## O-site N in amorphous In-Zn mixed oxide ([In]:[Zn] = 1:2), O site originally coordinated by Zn (1.96 Å) and three In (2.22, 2.23 and 2.26 Å)
DFT-r2SCAN results
remark: a learned potential made the glass; not checked against measurements, and a related check on crystals missed; one site in one model
transition level above valence band (+1/-1): 0.23 eV

## InAl7N8 (space group Cm), interstitial Ru, an ordered alloy
G0W0@r2SCAN + r2SCAN relaxation energies results
remark: a lower state may be missing; less sure for a partly filled d or f shell; a charge may not be stable; the host's gap may be too narrow; not converged with the cell's size; not checked against measurements
transition level above valence band (-1/-2): 4.76 eV

## HfZrO4 (space group Pc), F on O's site next to F on O's site, an ordered alloy, in its lowest form at each charge
DFT-r2SCAN results
remark: the pair may not be bound; its two charges lie on unlike sites or axes; not checked against measurements
transition level above valence band (+2/-2): 4.25 eV
pressure coefficient of the transition level's height above the valence band (+2/-2): 7 meV/GPa
pressure coefficient of the transition level's depth below the conduction band (+2/-2): 6 meV/GPa

## LiNbO3-type TaLiO₃, substitutional Mo impurity at the Li site
DD-RSH-CAM results
remark: less sure for a partly filled d or f shell; an unsure finite-size correction
transition level above valence band (+5/+4): 2.79 eV
transition level below conduction band (+5/+4): 3.83 eV

## C (space group Fd3̄m), Bi at a substitutional site
DD-RSH-CAM results
remark: spin-orbit coupling matters here, and is left out; not converged with the cell's size; this method missed its lab check
transition level above valence band (+1/0): 4.74 eV
transition level below conduction band (+1/0): 0.82 eV
transition level above valence band (0/-1): 5.44 eV
transition level below conduction band (0/-1): 0.12 eV

## Sb-for-Ga substitution in a freestanding monolayer of GaSe
dielectric-dependent range-separated hybrid r2SCAN results
remark: such values missed their lab check
transition level above valence band (+2/+1): 0.65 eV
transition level below conduction band (+2/+1): 3.09 eV
transition level relative to the vacuum level (+2/+1): -6.14 eV
transition level above valence band (+1/0): 1.30 eV
transition level below conduction band (+1/0): 2.44 eV
transition level relative to the vacuum level (+1/0): -5.50 eV

## monoclinic HfO₂ (space group P2₁/c), interstitial H neighboring interstitial H, spin magnetic moments of 1 and 0 μB in charge states -1 and -2, respectively, metastable in charge state -2
DFT-r2SCAN results
remark: one charge is never the lowest (negative U); the pair isn't bound at some charges; this method missed its lab check
transition level above valence band (-1/-2): 3.12 eV
transition level below conduction band (-1/-2): 1.46 eV

## c-In₂O₃, substitutional Al impurity at the In site, most stable configuration of each charge state
DD-r2SCAN results
remark: its two charges lie on unlike sites or axes; not checked against measurements
transition level above valence band (+1/0): 0.83 eV
pressure coefficient of the transition level's height above the valence band (+1/0): -14 meV/GPa
pressure coefficient of the transition level's depth below the conduction band (+1/0): 50 meV/GPa